{"formula": "one calcium atom on an unsupported 1T-SnS2 monolayer with two sulfur vacancies, one on each side, at the closest possible distance", "xc": "RPBE on r2SCAN+rVV10 geometries", "remark": "the same calculation in r2SCAN+rVV10 missed its lab check; may not be converged", "energy of the transition state for crossing the sheet, with the free atom as zero [eV]": -2.25, "ETS for penetration vs. adatom on the pristine sheet [eV]": 1.05}
{"formula": "corundum (Al2O3)", "case": "C–Y defect pair (C_O–Y_Al), charge -1, spin 1/2, about C1 symmetry, nucleus: O with 3 Al at 1.81 to 1.95 Å and 1 Y at 2.12 Å, 4.2 Å from the atom with the most spin", "xc": "DD-PBE0 on HSE06 geometries", "isotropic part of the ¹⁷O hyperfine tensor [MHz]": -9.99, "anisotropic part b of the ¹⁷O hyperfine interaction (A∥ = a_iso + 2b) [MHz]": -2.60, "CQ(¹⁷O) [MHz]": 3.16, "Voronoi spin population of the atom [electrons]": 0.014}
{"formula": "WC", "sg": "P-6m2", "case": "dissolved Pt, rich limits set by the pure elements or spontaneous vacancies, ignoring other compounds", "xc": "optB86b-vdW on r2SCAN geometries", "remark": "the same calculation in r2SCAN missed its lab check", "activation energy for W-vacancy-mediated diffusion at equilibrium under W-rich conditions, referenced to the most stable site [eV]": 9.70, "Q (V_W mechanism, equilibrium, C-rich, from the most stable site) [eV]": 9.21}
{"formula": "Al2Cu", "sg": "I4/mcm", "case": "random distribution of Ti on the Al sublattice, 11.9 per 100 lattice sites, or 18% of the Al sites", "xc": "GGA-PBEsol", "typical nearest-neighbor distance d(Ti–Ti) [Å]": 3.03, "typical dNN(Ti→Cu) [Å]": 2.62, "typical dNN(Ti→Al) [Å]": 2.71, "typical nearest-neighbor distance d(Cu–Cu) [Å]": 2.39, "typical dNN(Cu→Al) [Å]": 2.49, "typical nearest-neighbor distance d(Al–Al) [Å]": 2.71}
{"formula": "NW2", "sg": "I4_1/amd", "case": "free-standing (100) nanofilm (thickness 0.21 nm), 1 atomic layer", "xc": "r²SCAN", "remark": "this method missed its lab check on elements' work functions; magnetic here, unlike the bulk, perhaps spuriously", "work function Φ [eV]": 4.55}
{"formula": "fluorinated monoclinic ZrO2 (001) slab, 7.5 bridging F per nm², 2.8 O per nm² replaced by 2 F each", "case": "removal of one surface atom as ZrF4(g), 1.07 nm² cell", "xc": "RPBE//r2SCAN+rVV10", "remark": "not checked against measurements; a rebuilt layer, which a real surface needn't reach; an upper bound", "energy of removal at the most favourable site found, using surface ligands where any are needed [eV]": 1.81}
{"formula": "B1-phase GaN with Zn occupying 6.25% and W occupying 2.08% of cation sites", "case": "stress-free, one quasi-random Ga44Zn3WN48 cell", "xc": "r²SCAN", "remark": "the same calculation in r2SCAN+rVV10 missed its lab check", "ΔE relative to wurtzite [meV per formula unit]": 873.4}
{"formula": "amorphous indium gallium oxide with an atomic In:Ga ratio of 1:1", "case": "O atom (bonded to 3 In and 1 Ga; to 2 In and 1 Ga without the defect; 3.79 Å from the defect) at an O vacancy (charge 0; the missing O was bonded to 3 In and 1 Ga; nearest metals In at 1.6 Å, In at 2.0 Å, Ga at 2.4 Å, In at 2.4 Å and In at 3.7 Å)", "xc": "r²SCAN", "remark": "not checked against measurements; a learned potential made the glass; with the core hole its sign may differ", "initial-state contribution to the O 1s binding energy shift from the average over O atoms in the defect-free film [eV]": 0.25, "initial-state O 1s core-level binding energy shift relative to the same atom in the defect-free structure [eV]": 0.28}